compound	symmetry	system	theory	remark	result
hexagonal SnTa4O11	P6_322	(11-21) surface plane	r2SCAN	-	γ_surf 1.1 J m-2
monoclinic La2CdAs4	P2_1	-	r2SCAN	-	atomic volume 26 Å3/atom
chalcopyrite lithium indium telluride	-	(100) surface plane	r2SCAN+rVV10	perhaps lowered by a distortion	γ_surf 0.5 J m-2
RuSi2O6	P42/mnm	neutral O vacancy	r2SCAN	-	total magnetic moment difference (cell with one vacancy minus perfect cell) 0.06 μB